DFT results

With r2SCAN, we obtain for the (110) SrSc4Ni5 surface (space group P4/mmm, #123) (film thickness 6.8 Å) a near-Fermi-level density of states (DOS, window half-width ≈ 0.2 eV) of 0.625 states/eV per atom.
Calculations on the (110) surface of TiTaMnIr (space group F-43m) (6.5 Å film) with PBEsol yield a near-Fermi-level density of states (DOS, window half-width ≈ 0.2 eV) of 0.934 states/eV per atom.
With rev-vdW-DF2, we obtain for the (001) Sc6Ag5Sn surface (space group Immm, #71) (film thickness 14.4 Å) a near-Fermi-level density of states (DOS, window half-width ≈ 0.2 eV) of 1.032 states/eV per atom.
With r2SCAN, we obtain for the (110) La4YGa5 surface (space group P4/mmm, #123) (film thickness 10.3 Å) a near-Fermi-level density of states (DOS, window half-width ≈ 0.2 eV) of 0.662 states/eV per atom.
Calculations on the (100) surface of Ca6GaAl (space group I4/mmm) (7.9 Å film) with vdW-DF3-opt1 (remark: doubtful) yield a near-Fermi-level density of states (DOS, window half-width ≈ 0.2 eV) of 1.009 states/eV per atom.
Calculations on TaPd2 (space group Immm) with r2SCAN+SOC yield a near-Fermi-level density of states (DOS, window half-width ≈ 0.2 eV) of 0.559 states/eV per atom and a Fermi-surface average of vF of 5.244 10⁵ m/s.
Calculations on the (010) ScPdAu4 surface (space group C2/m, #12) (film thickness 17.3 Å) with HSE06 yield a near-Fermi-level density of states (DOS, window half-width ≈ 0.2 eV) of 0.341 states/eV per atom.
With HSE06, we obtain for the (100) Ba5Sr4 surface (space group I4/mmm, #139) (film thickness 14.3 Å) a near-Fermi-level density of states (DOS, window half-width ≈ 0.2 eV) of 1.151 states/eV per atom.
Calculations on the (010) Au6In3Sb2 surface (space group P21/c, #14) (film thickness 11.3 Å) with HSE06 (remark: doubtful) yield a near-Fermi-level density of states (DOS, window half-width ≈ 0.2 eV) of 0.260 states/eV per atom.
Calculations on the (110) Mg2YAg surface (space group F-43m, #216) (film thickness 9.9 Å) with r2SCAN yield a near-Fermi-level density of states (DOS, window half-width ≈ 0.2 eV) of 0.683 states/eV per atom.
Calculations on the (110) Fe2Co2Pd surface (space group I4/mmm, #139) (film thickness 7.9 Å) with PBEsol yield a near-Fermi-level density of states (DOS, window half-width ≈ 0.2 eV) of 0.866 states/eV per atom, a spin polarisation in the vicinity of the Fermi level of -57.53 % and a highest spin moment of any atom of 2.807 μB.
With PBEsol, we obtain for the (11-20) Sc4Cu2ZnAl surface (space group R-3m, #166) (film thickness 11.6 Å) a near-Fermi-level density of states (DOS, window half-width ≈ 0.2 eV) of 0.946 states/eV per atom.
Calculations on the (100) MgNi2Si2 surface (space group I4/mmm, #139) (film thickness 9.5 Å) with HSE06 yield a near-Fermi-level density of states (DOS, window half-width ≈ 0.2 eV) of 0.301 states/eV per atom.
With HSE06, we obtain for a (101) film of LaYAu4 (about 10 Å thick, with Cu for the outermost Au) a near-Fermi-level density of states (DOS, window half-width ≈ 0.2 eV) of 0.517 states/eV per atom.
Calculations on the (11-20) surface of Ir2RhCo3 (space group P3m1) (7.9 Å film) with HSE06 yield a near-Fermi-level density of states (DOS, window half-width ≈ 0.2 eV) of 0.459 states/eV per atom, a spin polarisation in the vicinity of the Fermi level of 5.13 % and a highest spin moment of any atom of 2.310 μB.
With PBEsol, we obtain for the (110) Ti2Te surface (space group I4/mmm, #139) (film thickness 12.3 Å) a near-Fermi-level density of states (DOS, window half-width ≈ 0.2 eV) of 1.254 states/eV per atom.
Calculations on the (11-20) surface of Nb3WCN3 (space group P3m1) (4.4 Å film) with r2SCAN yield a near-Fermi-level density of states (DOS, window half-width ≈ 0.2 eV) of 0.737 states/eV per atom.
With SOGGA, we obtain for the (100) Au2Al surface (space group Pnma, #62) (film thickness 10.2 Å) (remark: doubtful) a near-Fermi-level density of states (DOS, window half-width ≈ 0.2 eV) of 0.342 states/eV per atom.
With HSE06+D3(BJ), we obtain for a two-dimensional crystal of Hf2TiSe2Te4 (space group C2/m, #12) (2-layer-thick film) a near-Fermi-level density of states (DOS, window half-width ≈ 0.2 eV) of 0.133 states/eV per atom.
Calculations on Pd6CuAl2 (space group Fmmm, #69) with HSE06 yield a near-Fermi-level density of states (DOS, window half-width ≈ 0.2 eV) of 0.249 states/eV per atom.
With HSE06, we obtain for the (10-10) PdAuSb2 surface (space group P-3m1, #164) (film thickness 7.4 Å) a near-Fermi-level density of states (DOS, window half-width ≈ 0.2 eV) of 0.374 states/eV per atom.
Calculations on Ac4CoCl5 (space group Immm, #71) with r2SCAN yield a near-Fermi-level density of states (DOS, window half-width ≈ 0.2 eV) of 0.407 states/eV per atom.
Calculations on the (100) IrIn surface (space group C2/m, #12) (film thickness 6.5 Å) with HSE06 (remark: doubtful: the cells may differ in a second way, such as a distortion that only some of them made, so their differences needn't come from the stated change) yield a near-Fermi-level density of states (DOS, window half-width ≈ 0.2 eV) of 0.347 states/eV per atom.
Calculations on the (001) Ta3WRu2 surface (space group Imma, #74) (film thickness 6.7 Å) with r2SCAN yield a near-Fermi-level density of states (DOS, window half-width ≈ 0.2 eV) of 0.924 states/eV per atom.